crystal	symmetry	system	theory	remark	transition-state hafnium magnetic moment [μB]	relaxation volume ΔV_rel at the transition state [Å^3]	nearest hafnium-titanium distance at the transition state [Å]
hexagonal Ti	P6_3/mmc, No. 194	vacancy-mediated Hf diffusion, on the Ti sublattice, in a pair with one Ti vacancy	r²SCAN	a structure wasn't relaxed in its final electronic state	0.01	-2.2	2.83